{"formula": "bare θ-TaN(0001), ending in Ta", "case": "surface Ta atom (bonded to 3 N, and to O and C of the adsorbate; level with the adsorbate-free surface's top heavy atom; Ta-N 2.22 to 2.26 Å, Ta-adsorbate O 2.22 Å, Ta-adsorbate C 2.25 Å) beside reacted acetic acid (split into C2H3O (on Ta), O (on Ta) and H (on Ta)), adsorbed at a surface density of 1.12 × 10¹⁴ per cm²", "xc": "r2SCAN ΔSCF on r2SCAN+rVV10 geometries", "remark": "its lab check passed, but had no case like this; the surface is metastable, as it has a lower form; other products may be lower", "Ta 4f7/2 binding energy shift relative to the substrate peak [eV]": -0.67, "initial-state Ta 4f7/2 chemical shift referenced to the substrate signal [eV]": -0.27, "final-state component of the Ta 4f7/2 CLS (referenced to the substrate line) [eV]": -0.40}
{"formula": "amorphous Ta2O5 with 4.7 OH per nm²", "case": "surface Ta atom (bonded to 5 O, and to N of the adsorbate; 3.7 Å below the adsorbate-free surface's top heavy atom) beside the adsorbed product of the step O-Ti(NMe2)3* + H2O → O-Ti(NMe2)2(OH)* + HNMe2 (earlier: Ti(NMe2)4 binds at O-H and loses NMe2 as HNMe2), coverage 0.79 per nm²", "xc": "HSE06 ΔSCF on r2SCAN+rVV10 geometries", "remark": "its lab check passed, but had no case like this; one small patch, and a learned potential made the glass; the surface is metastable, as it has a lower form; the product may have lower forms; less sure for a transition metal in a compound", "Ta 4f7/2 binding energy shift relative to the substrate peak [eV]": -0.38}
{"formula": "α-cristobalite SiO2(101) with 4.9 single silanols per nm²", "case": "Ta atom (in C8H23N4Ta; bonded to 4 N, and to O of the surface) of the adsorbed product of the step O-Ta(NMe2)4* + H → O-Ta(NMe2)3(NMeCH2)* + H2 (earlier: Ta(NMe2)5 binds at O-H and loses NMe2 as HNMe2), coverage 0.61 per nm²", "xc": "r2SCAN ΔSCF on r2SCAN+rVV10 geometries", "remark": "not checked against measurements; the product may have lower forms; less sure for a transition metal in a compound", "ΔE_B(Ta 4f7/2) relative to Ta bonded to 5 N in gas-phase PDMAT [eV]": 0.40, "initial-state part of the Ta 4f7/2 shift (relative to Ta bonded to 5 N in gaseous Ta(NMe2)5) [eV]": 1.11, "final-state (screening) part of the Ta 4f7/2 shift (relative to Ta bonded to 5 N in gaseous Ta(NMe2)5) [eV]": -0.71}
{"formula": "pristine GaAs (110) facet", "case": "Ta atom (bonded to 5 N, and to As of the surface) of intact adsorbed Ta(NMe2)5, adsorbed at a surface density of 0.74 × 10¹⁴ per cm²", "xc": "PBEsol ΔSCF on r2SCAN+rVV10 geometries", "remark": "not checked against measurements; less sure for a transition metal in a compound", "ΔE_B(Ta 4f7/2) relative to Ta bonded to 5 N in gas-phase PDMAT [eV]": 0.25}